Computed values

ZrCl4 on Cl-terminated Ge(111), all top-layer Ge dangling bonds capped by Cl, molecular adsorption, coverage 0.80 nm⁻²
functional: r2SCAN+rVV10
surface deformation energy: 0.00 eV
adsorbate deformation energy: 0.00 eV
interaction energy between the distorted adsorbate and distorted surface: -0.33 eV
non-local dispersion part of the adsorption energy: -0.24 eV
ΔZPE_ads: 0.01 eV
highest harmonic wavenumber of the adsorbate: 425 cm⁻¹